Within DFT-PBEsol, monoclinic BeCd5S3Te3 [#8] is found to have a volume per atom of 26.7 Å³/atom.